At the r2SCAN+rVV10 level, monoclinic RbC4O3SF9 (P2_1/c) shows an average Bader volume per Rb atom of 25.0 Å3, an average Bader volume per C atom of 3.8 Å3, an average Bader volume per O atom of 16.5 Å3, an average Bader volume per S atom of 4.8 Å3 and an average Bader volume per F atom of 14.5 Å3.